Ga2Nb3(100) surface [P4/mbm], outermost layer Ga, subsurface Nb | r2SCAN meta-GGA | workfunction: 4.29 eV
CuAu-ordered InAlAs2 [P-4m2], (112) surface, ending in As over InAl, from the bulk band edges | HSE06 hybrid DFT | electron affinity: 3.87 eV
Ge3O8Sr2 [C2/m], oxygen-site vacancy, lattice site 8j, frac. coords. 0.09 0.22 0.88, grown under conditions where the defect forms most readily | r2SCAN with HSE06 band edges (remark: further charges may be stable) | midgap formation energy: 0.58 eV
anti-CdCl2-type Cs2O [R-3m], lithium interstitial | r2SCAN+rVV10 with HSE06 band edges | (+/0) CTL above the VBM: 2.21 eV | (+/0) CTL below the CBM: 0.05 eV
Bi2GdIO4(001) surface [P4/mmm], outermost layer a half-occupied layer of I, subsurface Bi | r2SCAN meta-GGA | directionally averaged tensile surface stress: 0.7 N/m
FeNi4(121) surface [I4/m], outermost layer FeNi4, subsurface FeNi4 | r2SCAN meta-GGA | directionally averaged tensile surface stress: 2.3 N/m
MoS2Se2W [P-6m2], substitutional niobium impurity at the molybdenum site, in the growth environment that most promotes this defect | r2SCAN+rVV10 with HSE06 band edges | formation energy in the 0 charge state with the Fermi level at the valence band maximum: 0.75 eV | formation energy in the -1 charge state with the Fermi level at the valence band maximum: 0.83 eV
Ti6C3N2 [C2/m], (131) surface, ending in Ti6C3N2 over Ti6C3N2 | r2SCAN meta-GGA | workfunction: 3.50 eV
CdTe, silver-hydrogen pair (Ag_Cd–H_i) | HSE06 hybrid DFT | net spin moment at charge 0: 0 μ_B
MgO3Se [Pnma], substitutional iron impurity at the magnesium site, in the growth environment that most promotes this defect | r2SCAN with HSE06 band edges | formation energy in the -3 charge state with the Fermi level at the valence band maximum: 14.79 eV | formation energy in the -4 charge state with the Fermi level at the valence band maximum: 18.49 eV
IrLiO6Sr3(010) surface [C2/c], outermost layer 2 Sr, subsurface 2 O | r2SCAN meta-GGA | shift of the outer Sr atoms toward the vacuum, relative to the slab midplane: -0.21 Å
F4In2Zn [P21/m] | r2SCAN+rVV10 | distance between the nearest zinc and fluorine atoms: 1.87 Å | distance between the nearest indium and fluorine atoms: 2.39 Å